Calculated properties

orthorhombic K3Ta2NbO9 (Cmmm), neutral O vacancy (site 2 of 4), calculated in a cell of 30 atoms by r2SCAN+rVV10 (remark: doubtful: the moment doesn't fit the electron count, so bands are partly filled on this k-mesh) => net spin moment of the cell 1.333 μB, largest spin moment on one atom 0.157 μB